Calculated properties

Si(110) capped with one H on every top Si atom, compared with amorphous SiO₂ at 4.1 OH per nm², initial uptake of RuO4 with no inhibitor, precursor at 10 Pa; transition-state theory on optB88-vdW//r2SCAN+rVV10 (no better than guessing on published processes) (remark: r2SCAN+rVV10 missed its lab check on sticking probabilities; first steps on ideal surfaces, not a film's selectivity; one patch of a glass that a learned potential made; the limits are for a further step that takes 1 s or no time; the slab has a lower form; this approach missed its lab check on selectivity; uptake on H-terminated Si(110) may be too low); lower bound on log10[r(H:Si(110))/r(SiO₂)] at 150 °C: 9.4; lower bound on log10[r(H:Si(110))/r(SiO₂)] at 250 °C: 7.9; lower bound on log10[r(H:Si(110))/r(SiO₂)] at 350 °C: 6.9; upper limit of log10 of the uptake rate on H-terminated Si(110) over that on SiO₂ at 150 °C: 21.5; upper limit of log10 of the uptake rate on H-terminated Si(110) over that on SiO₂ at 250 °C: 20.0; upper limit of log10 of the uptake rate on H-terminated Si(110) over that on SiO₂ at 350 °C: 18.9